Simulation summary

According to BEEF-vdW, a (100)-oriented surface of Zr6MoAg (space group C2/m) (7.0 Å thick film) has an electronic density of states near the Fermi level (within about 0.2 eV) of 1.263 states/eV per atom. At the DFT-r2SCAN level, a Si substitutional on Sn in D019 Fe3Sn (25% Si-doped) shows a unit-cell edge length a of 5.376 angstrom, a c-axis lattice parameter of 4.308 angstrom, an average distance from the dopant site to its 12 nearest neighbors of 2.667 angstrom and a relative change in mean atomic volume of -4.692 %. At the DFT-PBEsol level, a Sn substitutional on Si in Ti2SiN (space group P63/mmc) (1 out of 8) shows an electronic density of states near the Fermi level (within about 0.4 eV) of 0.462 states/eV per atom. According to DFT-PBEsol, Hf2Te (space group C2/m) has an E_f of -0.54 eV atom⁻¹. According to HISS, a (10-10)-oriented surface of IrGa2 (space group P-62m) (6.1 Å thick film) has a WF of 4.94 eV. According to optPBE-vdW, a (100)-oriented film of MoFePtNi (about 7 Å thick, with chromium in place of the outermost iron) has an electronic density of states near the Fermi level (within about 0.2 eV) of 1.072 states/eV per atom, a spin polarisation near the Fermi level of -2.45 % and a maximum spin magnetic moment on a single atom of 3.066 μB. According to DFT-PBEsol, a (100)-oriented surface of FrAgF5 (space group C2/m) (13.3 Å thick film) has an electronic density of states near the Fermi level (within about 0.2 eV) of 0.080 states/eV per atom. According to DFT-HSE06, Ta5Sn (space group Cmmm) has a calculated band gap Eg of 0.00 eV.